Ta [P42/mnm, tetragonal], Rh_Ta, most favorable crystallographically distinct site | RPBE on r2SCAN geometries (remark: not checked against measurements) | solution energy of Rh relative to bulk Rh: -1.31 eV
amorphous SiO2 with a surface OH density of 4.1 nm⁻², reaction (O)2Ta(NMe2)3* + H2O → (O)2Ta(NMe2)2(OH)* + HNMe2 (co-reactant's ligand exchange; following O-H* + Ta(NMe2)5 → O-Ta(NMe2)4* + HNMe2 and then O-H* + O-Ta(NMe2)4* → (O)2Ta(NMe2)3* + HNMe2; the grafted Ta is bonded to two O of the surface), A_cell = 1.45 nm² | r2SCAN+rVV10 (remark: one patch of a glass that a learned potential made; charges from the smooth valence density) | q_Bader(reacting Ta) at the TS: 2.73 e | q_Bader(reacting N) at the TS: -1.26 e | q_Bader(reacting O) at the TS: -1.30 e | q_Bader(reacting H) at the TS: 0.60 e
amorphous indium gallium zinc oxide with an atomic ratio of In:Ga:Zn = 2:3:1, Ga atom (bonded to 4 O; 3.39 Å from the defect) at interstitial H (charge -1; as a hydroxyl; nearest metals Ga at 2.5 Å, In at 2.6 Å, In at 2.7 Å, In at 3.0 Å and In at 3.2 Å) | LAK on r2SCAN geometries (remark: such values missed their lab check; a learned potential made the glass; it may ionize in a larger cell; metals trap two of the electrons, and in HSE06 such forms are almost never as stable as charge +1) | gallium-71 quadrupolar coupling C_Q: -18.4 MHz
SiO2/Si3N4 stack, N atom (bonded to 3 Si at 1.66 to 1.84 Å; 2.8 Å from the defect's centre; 0.9 Å into the amorphous Si3N4 from the interface) at an O vacancy (charge -2; 0.4 Å into the amorphous SiO2 from the interface) in a stack | r2SCAN ΔSCF on HSE06 geometries (remark: atoms' shifts narrowly missed their lab check; one small model of the interface; the carrier is trapped on other atoms nearby) | ΔBE(N 1s) vs. the interior mean of defect-free amorphous Si3N4: -2.05 eV
aminated monoclinic HfO2(001), with 3.8 bridging NH2 and 3.8 bridging OH per nm², reaction N-H* + ZnEt2 → N-ZnEt* + C2H6 (first ligand exchange), A_cell = 1.06 nm² | r2SCAN+rVV10 (remark: charges from the smooth valence density) | q_Bader(reacting N) at the TS: -1.47 e | q_Bader(reacting H) at the TS: 0.30 e | q_Bader(reacting Zn) at the TS: 0.94 e | q_Bader(reacting C) at the TS: -0.26 e
TiN [Fm-3m, cubic], bound P–vacancy pair, with the vacancy on the Ti site,, P coordinated by 3 N | r²SCAN | d_min(P-N): 1.76 Å | P–vacancy distance (vacancy on the nearest ideal Ti site): 0.35 Å
AlAs (F-43m) with Be on 3.12% of the Al sites (6.8×10²⁰ cm⁻³), periodic array of neutral dopants, at the undoped r2SCAN lattice, no spin-orbit coupling | TASK on r2SCAN geometries (remark: not checked against measurements) | rigid-band Fermi energy measured downward from the valence band edge of the dopant-free host at matched hole density: 0.145 eV | DOS(EF) of the pristine host under equivalent rigid-band hole doping: 6.9e+21 per eV per cm³
Mo(110)/m-HfO2(010)/Mo(110) (+5.6 O/nm²), added O atom (bonded to 3 Hf at 2.07 to 2.11 Å; 3.8 Å into the monoclinic HfO2(010) from the electrode's outer plane) at interstitial O (3.8 Å into the monoclinic HfO2(010) from the electrode's outer plane) in a stack | LAK ΔSCF on r2SCAN geometries (remark: atoms' shifts narrowly missed their lab check; one small model of the interface; includes a wider rearrangement of the stack; atoms move off their sites; the shift's zero is unsure by a few tenths of an eV) | ΔEB(O 1s) with respect to the mean EB 3 to 5.5 Å from the metal in monoclinic HfO2(010) without the defect: -0.25 eV
amorphous SiO2 on amorphous InGaZnO4 (model 2), In atom (bonded to 5 O at 2.09 to 2.36 Å and 1 H at 2.12 Å; bonded to the added H; 0.4 Å into the amorphous InGaZnO4 from the interface) at an O vacancy with added H (charge +1; 1.0 Å into the amorphous InGaZnO4 from the interface) in a stack | HSE (remark: one small model of the interface; includes a wider rearrangement of the stack) | In IAO charge (ground state): 1.19 e
elementary step Si3H8* + Br* → SiH3SiH2SiH2* + HBr* on hexagonal MoSi2(10-11) with Si termination | RPBE//rev-vdW-DF2 (remark: the surface itself rearranges) | activation energy relative to the separately adsorbed reactants: 1.88 eV
hydroxylated α-Al2O3(0001) surface bearing 15.3 bridging OH per nm², reaction O-H* + GeH4 → O-GeH3* + H2 (first ligand exchange), A_cell = 1.37 nm² | r2SCAN+rVV10 | E_HOMO (slab, vs. vacuum, before reaction): -5.56 eV | slab ε_LUMO referenced to the vacuum level (before reaction): -0.60 eV | surface-normal dipole of the simulation cell at the TS minus that of the surface before reaction (positive outwards): -0.58 e Å
a-SiO2 between two TiN(001) contacts (1.7 extra O/nm²), Si atom (bonded to 3 O at 1.62 to 1.68 Å and 1 Si at 2.46 Å; 1.4 Å from the defect's centre; 3.5 Å into the amorphous SiO2 from the electrode's outer plane) at an O vacancy (3.9 Å into the amorphous SiO2 from the electrode's outer plane) in a stack | LAK ΔSCF on r2SCAN geometries (remark: atoms' shifts narrowly missed their lab check; one small model of the interface; the frozen core made Si's shifts 12% too large in test molecules) | Si 2p binding energy shift with respect to the same atom without the defect: -0.76 eV
Si, nearest-neighbor Ni_i–N_Si pair, M_tot = 1 μ_B at q = 0, M_tot = 0 μ_B at q = -1 | HISS | ΔQ (0/-1): 1.66 amu^½ Å | largest atomic displacement between the 0 and -1 charge states: 0.11 Å
ZrN [Fm-3m, cubic], Os diffusion via vacancies, substitutional on the N site, paired with a N vacancy, chemical potentials limited by the elemental phases or spontaneous vacancy formation, competing compounds neglected | r²SCAN (remark: this method missed its lab check; diffusion in real samples may be far faster) | diffusion activation energy at the equilibrium vacancy concentration under Zr-rich conditions: 3.19 eV | diffusion activation energy at the equilibrium vacancy concentration under N-rich conditions: 5.40 eV
diamond (C), Cl_C, charge state +2, 1 unpaired electron | HSE06 (partly with r2SCAN force constants) + T-matrix (remark: not checked against measurements; leaves out scattering by the defect's spin or reorientation; from a small supercell, whose images affect the defect strongly; the force constants are rough) | lowest resonant phonon-scattering frequency, sharp or broad, from the scattering phase shifts: 7.7 THz
cubic Y2O3, nearest-neighbor Hf_Y–Ge_Y pair, charge -1, spin 1/2, on the Y site with 6 O at a mean 2.28 Å and the Y site with 6 O at a mean 2.28 Å, about C1 symmetry, nucleus: Y with 6 O at 2.27 to 2.33 Å, 3.3 Å from the atom with the most spin | HSE (remark: the isotropic part lacks core polarization) | A_iso(⁸⁹Y): -0.83 MHz | anisotropic ⁸⁹Y hyperfine parameter b (A∥ = a + 2b): -0.80 MHz
wurtzite ZnO with Ti on 4.17% of the cation sites and compensating vacancies on 4.17% of the cation sites, stress-free, one quasi-random Zn44Ti2O48 cell, lowest unconstrained path found for polarization reversal in 48 formula units | LDA (remark: not checked against measurements) | energy barrier for polarization reversal: 45.5 meV per formula unit
amorphous In-Ga-Zn oxide (In:Ga:Zn = 3:1:2), Zn atom (bonded to 4 O; 2.51 Å from the defect) at interstitial H (charge +1; as a hydroxyl; nearest metals Zn at 2.5 Å, In at 2.5 Å, In at 2.8 Å, In at 2.9 Å and Ga at 2.9 Å) | HSE06 on r2SCAN geometries (remark: such values missed their lab check; a learned potential made the glass) | C_Q(⁶⁷Zn): 31.7 MHz
O monovacancy close to the am-SiO2/beta-Ga2O3(010) heterointerface, site with 4 Ga nearest neighbours, 2.4 Å into β-Ga2O3 from interface 1 | r²SCAN (remark: one site in one model; a metastable level in HSE06; the same calculation in HSE06 missed its lab check) | E(+2/+1) − EV(β-Ga2O3): 2.75 eV | E(+1/0) − EV(β-Ga2O3): 2.09 eV
amorphous indium-zinc oxide (5:1 In:Zn), O atom (of a hydroxyl; neighbours In at 2.26 Å (which has 6 O), In at 2.32 Å (5 O), In at 2.41 Å (6 O); H at 0.990 Å; 0.99 Å from the defect) at interstitial H (charge +1; as a hydroxyl; nearest metals In at 2.6 Å, In at 2.7 Å, In at 2.9 Å, In at 3.0 Å and In at 3.2 Å), 1 eV smearing, energy calibration from the experimental ZnO peak position | r2SCAN with a full core hole (remark: such values missed their lab check; a learned potential made the glass) | O K-edge onset energy (σ = 0.25 Mb): 532.88 eV | spectral centroid Ec of the oxygen K-edge absorption in the range 528 to 548 eV: 539.04 eV | energy of the 1st of 3 peaks in the oxygen K-edge X-ray absorption spectrum: 534.7 eV | energy of the 2nd of 3 peaks in the O K-edge XANES: 536.6 eV | O K-edge absorption peak energy (3rd of 3 peaks): 539.2 eV
monoclinic ZrO2 [P21/c, monoclinic], nearest-neighbor N_O–Al_Zr pair, most stable geometry for each charge state | DD-r2SCAN (remark: the supercell may bias an open shell's anisotropy; not checked against measurements) | ∂E^f/∂ε_biax, (001) plane, tensile ε > 0, q = +3, EF = VBM: -38 meV/% | formation energy strain slope, uniaxial tension ∥ [100], q = +3, EF − E_VBM = 0: 38 meV/%
a single Cu adatom at a close-packed step of Au(100) | transition-state theory on PBEsol with r2SCAN+rVV10's prefactor (remark: the same calculation in r2SCAN+rVV10 missed its lab check on barriers) | hopping rate per path for step descent at 25 °C: 1.7e-05 s⁻¹ | hopping rate per path for step descent at 100 °C: 0.053 s⁻¹ | hopping rate per path for step descent at 250 °C: 510 s⁻¹ | hopping rate per path for step descent at 400 °C: 83000 s⁻¹
bare, unpassivated (101) surface of the anatase polymorph of TiO2, Cl atom (bonded to Cl) of intact adsorbed Cl2, areal coverage of 0.86 per square nanometer | r2SCAN on r2SCAN+rVV10 geometries | ground-state partial charge on Cl from Bader analysis: 0.03 e
Ge, Mn_i, at the measured lattice, charge +1, spin 2, about C3v symmetry, nucleus: Ge with 4 Ge at 2.45 to 2.51 Å and 1 Mn at 2.86 Å, 2.86 Å from the atom with the most spin, mean of 3 alike | DD-PBE0 on HSE06 geometries | Voronoi atomic spin population ρ: 0.026 electrons